We ran r²SCAN+rVV10 on a surface In atom (bonded to 3 P; 0.7 Å below the surface's top heavy atom; one of 6 alike) of clean InP(110) slab and found that its shortest In-P bond distance is 2.51 Å and its distance from In to its farthest bonded P neighbor is 2.52 Å.